Simulation summary

At the rev-vdW-DF2 level, Si₂H₆ adsorbed on the clean Cu(100) surface (coverage 0.99 × 10¹⁴ cm⁻², molecular state) (remark: the same calculation in r2SCAN+rVV10 missed its lab check; at best metastable, as a reacted form is lower in r2SCAN+rVV10) shows an adsorption energy (negative if bound) of -0.73 eV.